DFT results

- cubic Li-Nb-Rh-Tl compound LiNbRhTl (F-43m): PBEsol softest optical mode frequency at q = 0 (negative if unstable) 154.1 cm^-1, birefringence Δn (n<sub>e</sub> − n<sub>o</sub>) 0.000
- monoclinic Na<sub>2</sub>In<sub>2</sub>S<sub>3</sub>Te (C2): PBEsol softest optical mode frequency at q = 0 (negative if unstable) 53.82 cm^-1, mean high-frequency relative permittivity 5.216, isotropically averaged refractive index n(λ → ∞) 2.284
- tetragonal Pd-Cu-In compound Pd<sub>3</sub>CuIn<sub>2</sub> (P4/mmm): MACE-MPA-0 (machine-learned potential) softest optical mode frequency at q = 0 (negative if unstable) 71.27 cm^-1
- CdGeP<sub>2</sub> chalcopyrite, uniaxial [001] strain of -1.5%: PBEsol softest optical mode frequency at q = 0 (negative if unstable) 59.33 cm^-1
- black P, uniaxial [100] strain of -0.75%: rVV10 softest optical mode frequency at q = 0 (negative if unstable) 131.0 cm^-1
- CoSb2-type IrN<sub>2</sub>, under biaxial strain of +1.2% in the (010) plane: CHGNet 0.3.0 (machine-learned potential) (remark: doubtful) softest optical mode frequency at q = 0 (negative if unstable) 81.90 cm^-1
- Cu2Al3 (P-3m1), +2.4% shear strain between [11-20] and [0001]: EAM (force field) softest optical mode frequency at q = 0 (negative if unstable) 175.2 cm^-1
- monoclinic In<sub>5</sub>P<sub>2</sub>As<sub>3</sub> (Cm), at 6 gigapascals: GFN1-xTB (tight binding) softest optical mode frequency at q = 0 (negative if unstable) -28.76 cm^-1
- GaAl5SbAs5 (P3m1): PBEsol softest optical mode frequency at q = 0 (negative if unstable) 36.91 cm^-1
- TaNi2Ag (P4/mmm): PBEsol softest optical mode frequency at q = 0 (negative if unstable) 106.1 cm^-1
- tetragonal Y-Ti-Ru compound YTi<sub>2</sub>Ru<sub>3</sub> (P4/mmm): HSE06 softest optical mode frequency at q = 0 (negative if unstable) 96.02 cm^-1
- orthorhombic Pt-Ru-Cu-Al compound PtRuCuAl<sub>3</sub> (Pmm2): PET-OMAD-S (machine-learned potential) softest optical mode frequency at q = 0 (negative if unstable) 107.5 cm^-1
- hexagonal Y-Co-Al-Sn compound Y<sub>3</sub>CoAl<sub>3</sub>Sn<sub>2</sub> (P-62m): MACE-MPA-0 (machine-learned potential) softest optical mode frequency at q = 0 (negative if unstable) 93.51 cm^-1
- tetragonal palladium selenide Pd<sub>4</sub>Se (P-42<sub>1</sub>c), uniaxial [001] strain of +3.6%: HSE06 softest optical mode frequency at q = 0 (negative if unstable) 65.08 cm^-1
- trigonal Ni-Pd-In compound NiPd<sub>3</sub>In<sub>2</sub> (P-3m1), in the NiCu<sub>3</sub>In<sub>2</sub> lattice: PET-OMat-S (machine-learned potential) softest optical mode frequency at q = 0 (negative if unstable) 84.88 cm^-1
- cubic AlSb, uniaxial [110] strain of +1%: HSE06 softest optical mode frequency at q = 0 (negative if unstable) 317.4 cm^-1
- cubic lead tin oxide Pb<sub>3</sub>SnO (Pm-3m), in the Ca<sub>3</sub>SnO lattice: MACE-MPA-0 (machine-learned potential) softest optical mode frequency at q = 0 (negative if unstable) 41.01 cm^-1
- Sn2PbSi (P3m1), at 3 GPa: PET-MAD-S 1.6 (machine-learned potential) softest optical mode frequency at q = 0 (negative if unstable) 18.70 cm^-1
- tetragonal TiSi<sub>3</sub>C<sub>4</sub> (P-4m2), at 16 gigapascals: r2SCAN softest optical mode frequency at q = 0 (negative if unstable) 179.5 cm^-1, c-axis lattice thermal conductivity at 300 K 59.59 W/(m·K)
- orthorhombic indium gallium aluminum antimonide In<sub>2</sub>GaAlSb<sub>4</sub> (Amm2): PBEsol softest optical mode frequency at q = 0 (negative if unstable) 32.54 cm^-1, average κ<sub>L</sub> at 300 K 11.42 W/(m·K), average κ<sub>L</sub> at 300 K (isotopically pure) 11.50 W/(m·K)
- cubic Zr-Au-Al compound ZrAuAl (F-43m): EAM (force field) softest optical mode frequency at q = 0 (negative if unstable) 140.0 cm^-1
- tetragonal hafnium zirconium indium carbide Hf<sub>2</sub>ZrInC (P4/mmm): PBEsol softest optical mode frequency at q = 0 (negative if unstable) 122.8 cm^-1
- tetragonal Al<sub>4</sub>NPAs<sub>2</sub> (P-42m), under biaxial strain of +2% in the (001) plane: PET-MAD-S 1.6 (machine-learned potential) softest optical mode frequency at q = 0 (negative if unstable) 123.3 cm^-1
- tetragonal Ba-Y-Ca-Pt compound BaYCa<sub>2</sub>Pt (P4/mmm): PET-OMat-S (machine-learned potential) softest optical mode frequency at q = 0 (negative if unstable) 41.29 cm^-1